Calculated properties

compound	space group	theory	result
La2NTeF	I-4m2	r²SCAN	in-plane (ab) electron effective mass 0.55 m_e; electron effective mass along c 6.3 m_e
Al$_{4}$ZnSr$_{3}$O$_{10}$	Pca2$_{1}$	r²SCAN	m$_{e}$* along a 0.43 m_e; effective electron mass in the b direction 0.44 m_e; electron effective mass along c 0.44 m_e
barium cuprate	Cmcm	r²SCAN	electron effective mass along c 4.0 m_e; effective electron mass in the b direction 6.4 m_e; m$_{e}$* along a 8.8 m_e
Na2CaP4O12	P4/nbm	r²SCAN	in-plane (ab) electron effective mass 0.50 m_e; electron effective mass along c 0.57 m_e
Hg$_{2}$BrF$_{3}$	C2/m	r2SCAN+rVV10	electron effective mass m$_{e}$* at 10° from a 0.23 m_e; m$_{e}$* (10° from c*) 0.35 m_e; effective electron mass in the b direction 0.44 m_e
OsMgSrO$_{6}$	P312	r²SCAN	in-plane (ab) electron effective mass 1.3 m_e; electron effective mass along c 1.1 m_e
LaGdZr2O7	Imma	r²SCAN	effective electron mass in the b direction 0.94 m_e; electron effective mass along c 1.0 m_e; m$_{e}$* along a 1.1 m_e
Zn$_{2}$CuSeO$_{6}$	C2/c	r²SCAN	electron effective mass along a direction 8° from [10−1] 0.29 m_e; effective electron mass in the b direction 0.35 m_e; m$_{e}$* (21° from c*) 0.43 m_e
NaK$_{2}$H$_{3}$	P-3m1	r²SCAN	in-plane (ab) electron effective mass 0.50 m_e; electron effective mass along c 0.65 m_e
SnLiCsO$_{3}$	P2$_{1}$/m	r²SCAN	effective electron mass in the b direction 0.36 m_e; electron effective mass at 3° from the normal to the bc plane 0.43 m_e; m$_{e}$* (3° from [001]) 0.54 m_e
AgK$_{3}$O$_{2}$	Ibam	r²SCAN	m$_{e}$* along a 0.63 m_e; electron effective mass along c 0.77 m_e; effective electron mass in the b direction 0.88 m_e
NaAgPuSe3	Cmcm	r2SCAN+rVV10	m$_{e}$* along a 3.6 m_e; electron effective mass along c 10 m_e
UGdH$_{2}$I$_{4}$	P-6m2	r2SCAN+rVV10	in-plane (ab) electron effective mass 1.3 m_e; electron effective mass along c 32 m_e
Rb3CaMg2Br9	P-3m1	r2SCAN+rVV10	in-plane (ab) electron effective mass 0.33 m_e; electron effective mass along c 0.38 m_e
InPSe2S2	P1, #1	r2SCAN+rVV10	m$_{e}$* (20° from c*) 0.74 m_e; electron effective mass m$_{e}$* at 7° from a 1.3 m_e; electron effective mass m$_{e}$* (18° off the b-axis) 1.5 m_e
MgV5O12	P1	r2SCAN+U	electron effective mass m$_{e}$* at 28° from a 3.6 m_e; effective electron mass at 29° to the b* axis 5.0 m_e; m$_{e}$* (12° from c*) 6.6 m_e
Ti$_{6}$Bi$_{7}$LaO$_{24}$	P1	r²SCAN	electron effective mass m$_{e}$* (7° off the b-axis) 0.87 m_e; electron effective mass at 7° from the normal to the bc plane 0.95 m_e
Na2PuS3	C2/m, #12	r²SCAN	electron effective mass m$_{e}$* at 9° from a 5.2 m_e; effective electron mass in the b direction 24 m_e; m$_{e}$* (9° from c*) 35 m_e
Ba$_{3}$As$_{2}$S$_{7}$	C2/c	r2SCAN+rVV10	electron effective mass along a direction 20° from [10−1] 1.4 m_e; effective electron mass in the b direction 2.9 m_e; electron effective mass along [101] 4.8 m_e
C14H14MnN10	P-1	r2SCAN+rVV10	electron effective mass along a direction 25° from [110] 5.8 m_e; m$_{e}$* (5° from [001]) 23 m_e; electron effective mass along a direction 9° from [1−10] 44 m_e
C12H18N2Zn	P-1	r2SCAN+rVV10	electron effective mass m$_{e}$* at 3° from a 3.7 m_e; electron effective mass m$_{e}$* (14° off the b-axis) 12 m_e; m$_{e}$* (4° from c*) 26 m_e
C$_{7}$H$_{6}$CoN$_{4}$	C2/c	r2SCAN+rVV10	effective electron mass in the b direction 30 m_e; electron effective mass along a direction 5° from [101] 49 m_e
HfGeSe6	C2/m	r2SCAN+rVV10	m$_{e}$* (7° from [001]) 0.12 m_e; effective electron mass in the b direction 0.15 m_e; electron effective mass at 7° from the normal to the bc plane 1.1 m_e
AuMnK$_{2}$Br$_{6}$	I4/m	r2SCAN+U+rVV10	in-plane (ab) electron effective mass 0.42 m_e; electron effective mass along c 40 m_e
C4H6CdN8S2	P21/c	r2SCAN+rVV10	effective electron mass in the b direction 3.3 m_e; m$_{e}$* (7° from [001]) 5.8 m_e; electron effective mass at 7° from the normal to the bc plane 8.0 m_e
C$_{10}$H$_{22}$MgO$_{2}$	C2/c	r2SCAN+rVV10	electron effective mass along c 1.2 m_e; effective electron mass in the b direction 6.4 m_e; conduction-band effective mass along the bc-plane normal 8.1 m_e
PbAt$_{2}$	R-3m	r2SCAN+rVV10	in-plane (ab) electron effective mass 0.19 m_e; electron effective mass along c 0.57 m_e
ScAgF$_{4}$	P2$_{1}$/c	r²SCAN	effective electron mass in the b direction 0.63 m_e; electron effective mass along a direction 13° from [101] 0.64 m_e; electron effective mass along a direction 16° from [10−1] 0.69 m_e
CdCa$_{4}$Se$_{5}$	R-3m	r2SCAN+rVV10	in-plane (ab) electron effective mass 0.48 m_e; electron effective mass along c 0.57 m_e
CdGa2Se2S2	C2	r2SCAN+rVV10	m$_{e}$* (14° from [001]) 0.19 m_e; electron effective mass at 14° from the normal to the bc plane 0.20 m_e; effective electron mass in the b direction 0.26 m_e
C$_{5}$H$_{9}$FN$_{2}$O$_{3}$	P2$_{1}$2$_{1}$2$_{1}$	r2SCAN+rVV10	m$_{e}$* along a 1.3 m_e; electron effective mass along c 3.0 m_e; effective electron mass in the b direction 7.7 m_e
KAsBr$_{4}$	C2/c	r2SCAN+rVV10	m$_{e}$* (3° from [001]) 1.2 m_e; effective electron mass in the b direction 1.4 m_e; electron effective mass at 3° from the normal to the bc plane 2.2 m_e